{"compound": "cubic Pt7Sb", "space_group": "Fm-3m, #225", "method": "HSE06 hybrid DFT", "remark": "without LO-TO splitting", "maximum zone-center phonon frequency (no LO-TO splitting) [1/cm]": 186}
{"compound": "orthorhombic Nb5Ir", "space_group": "Cmmm, #65", "method": "r2SCAN+SOC", "ΔHf [eV per atom]": -0.31}
{"compound": "orthorhombic Al5N4P", "space_group": "Imm2, #44", "method": "optB86b-vdW", "remark": "doubtful: it includes the strain energy of another functional's geometry", "ΔHf [eV per atom]": -1.25}
{"compound": "hexagonal HfS (hafnium monosulfide)", "space_group": "P6_3/mmc, #194", "method": "rSCAN", "density of states N(E) averaged over approximately EF ± 0.2 eV [states/eV per atom]": 0.288, "mean Fermi velocity ⟨vF⟩ [10⁵ m/s]": 5.162}
{"compound": "cubic RuCo2Ga", "space_group": "Fm-3m, #225", "method": "TPSS", "mean atomic volume [Å^3/atom]": 12.3}
{"compound": "rhombohedral InGaZnO4 (indium gallium zinc oxide)", "space_group": "R3m, #160", "system": "under 16 GPa pressure", "method": "DFT (PBEsol)", "calculated minimum vertical band gap [eV]": 1.518, "expt.": "InGaZnO4 (R-3m) at ambient pressure: band gap 3.5 eV (single crystal)"}
{"compound": "tetragonal CO2 (carbon dioxide)", "space_group": "P4_2/mnm, #136", "system": "under 4 GPa pressure", "method": "HSE06+D3", "relative volume variation [%]": -21.73}
{"compound": "Pt4Pd", "space_group": "R-3m", "method": "EAM (force field)", "elastic stiffness c44 [GPa]": 56.58, "Poisson's ratio (Hill)": 0.393, "polycrystalline longitudinal sound velocity [km s⁻¹]": 4.269, "polycrystalline transverse sound velocity [km s⁻¹]": 1.794, "ΘD (elastic) [K]": 245.2}
{"compound": "Sn3O4", "space_group": "Pbam", "method": "DD-r2SCANH", "calculated bandgap energy [eV]": 2.34, "expt.": "Sn3O4 (phase not stated): optical gap 2.73 eV (microwave-hydrothermal flower-like microspheres)"}
{"compound": "Hf4CB3", "space_group": "P4/mmm", "method": "mBEEF", "density of states N(E) averaged over approximately EF ± 0.2 eV [states/eV per atom]": 0.393}
{"compound": "trigonal elemental selenium", "space_group": "P3_121, #152", "system": "under uniaxial strain of +0.75% in the [1-100] direction", "method": "HSE06+D3", "lowest Γ-point phonon frequency excluding acoustic modes (imaginary reported as negative) [1/cm]": 85.72}
{"compound": "RbCsAu4P2", "space_group": "I-4m2", "method": "AM05", "mean atomic volume [Å^3/atom]": 32.6}
{"compound": "tetragonal Y2PdAg", "space_group": "P4/mmm, #123", "system": "(110) biaxial strain, ε = -2%", "method": "optPBE-vdW", "lowest Γ-point phonon frequency excluding acoustic modes (imaginary reported as negative) [1/cm]": 74.94}
{"compound": "WPd2Ag", "space_group": "P4/mmm", "system": "+1.5% biaxial strain in the (001) plane", "method": "HSE06 hybrid DFT", "calculated bandgap energy [eV]": 0.00}
{"compound": "Ca4SnGeP4", "space_group": "Cm", "method": "HSEsol", "direction-averaged hole mass mh (harmonic mean) [m0]": 0.327}
{"compound": "Sc2ZrGaC", "space_group": "P4/mmm", "method": "r2SCAN+D3(BJ)-ATM", "ΔHf [eV per atom]": -0.79}
{"compound": "Hf3TiSn8", "space_group": "P422", "method": "r2SCAN meta-GGA", "mean atomic volume [Å^3/atom]": 25.2}
{"compound": "tetragonal Ba2Cd4P2SbAs", "space_group": "I4mm, #107", "method": "SevenNet-l3i5 (machine-learned potential)", "elastic stiffness c11 [GPa]": 50.56, "elastic stiffness c12 [GPa]": 23.26, "elastic stiffness c13 [GPa]": 21.19, "elastic stiffness c33 [GPa]": 43.33, "elastic stiffness c44 [GPa]": -0.91}
{"compound": "trigonal BaH2CdO2Cl2", "space_group": "P3m1, #156", "method": "HSE06 hybrid DFT", "calculated minimum vertical band gap [eV]": 4.693}
{"compound": "tetragonal KAuS2", "space_group": "P4/mbm, #127", "method": "optB88-vdW", "calculated bandgap energy [eV]": 0.83}
{"compound": "cubic Ti2WCu", "space_group": "Fm-3m, #225", "method": "PBEsol+DMFT", "calculated bandgap energy [eV]": 0.00}
{"compound": "tetragonal Hf2Si (dihafnium silicide)", "space_group": "I4/mcm, #140", "method": "PET-MAD-S 1.6 (machine-learned potential)", "remark": "without LO-TO splitting", "maximum zone-center phonon frequency (no LO-TO splitting) [1/cm]": 322}
{"compound": "hexagonal Ti3Ir2NiAl3", "space_group": "P-62m, #189", "system": "(0001) biaxial strain, ε = +4.5%", "method": "r2SCAN meta-GGA", "density of states N(E) averaged over approximately EF ± 0.2 eV [states/eV per atom]": 0.463, "E_strained − E_unstrained [meV/atom]": 59.03, "average in-plane stress (tensile positive) [GPa]": 13.42}
{"compound": "orthorhombic Ba3La", "space_group": "Pmm2, #25", "method": "DFT (PBEsol)", "remark": "without LO-TO splitting", "maximum zone-center phonon frequency (no LO-TO splitting) [1/cm]": 87}
{"compound": "tetragonal AgAu5Cd2", "space_group": "I4/mmm, #139", "method": "DFT (PBEsol)", "lowest Γ-point phonon frequency excluding acoustic modes (imaginary reported as negative) [1/cm]": 50.70}
{"compound": "rhombohedral In3GaAlN5", "space_group": "R3m, #160", "method": "HSE06 hybrid DFT", "calculated minimum vertical band gap [eV]": 1.143, "direction-averaged hole mass mh (harmonic mean) [m0]": 0.363}
{"compound": "monoclinic CaMg3Se4", "space_group": "Cm, #8", "method": "vdW-DF-cx", "mean atomic volume [Å^3/atom]": 28.8}
{"compound": "tetragonal ZrZnAl2", "space_group": "P4/mmm, #123", "method": "HSE06 hybrid DFT", "density of states N(E) averaged over approximately EF ± 0.4 eV [states/eV per atom]": 0.211}
{"compound": "monoclinic Ag2Bi2S3Se", "space_group": "C2, #5", "method": "AK13", "remark": "doubtful", "direction-averaged hole mass mh (harmonic mean) [m0]": 1.188}
{"compound": "trigonal HfTi2C2N", "space_group": "P3m1, #156", "method": "DFT (PBEsol)", "basal-plane ρλ [10⁻¹⁶ Ω m²]": 11.70, "ρλ along the c-axis [10⁻¹⁶ Ω m²]": 20.75, "Poisson's ratio (Hill)": 0.197, "polycrystalline longitudinal sound velocity [km s⁻¹]": 8.049, "polycrystalline transverse sound velocity [km s⁻¹]": 4.943, "ΘD (elastic) [K]": 741.9}
{"compound": "monoclinic ordered W0.625Mo0.375", "space_group": "Pm, #6", "method": "DFT (PBEsol)", "remark": "without LO-TO splitting", "maximum zone-center phonon frequency (no LO-TO splitting) [1/cm]": 278}
{"compound": "orthorhombic W2AuPd3", "space_group": "Pmm2, #25", "system": "under uniaxial strain of +0.8% in the [001] direction", "method": "r2SCAN meta-GGA", "lattice parameter a [angstrom]": 2.769, "cell length b [angstrom]": 3.981, "c lattice constant [angstrom]": 8.311, "crystal density [g/cm³]": 16.02, "mean NN distance [angstrom]": 2.723, "d_min(Pd–first shell) [angstrom]": 2.706}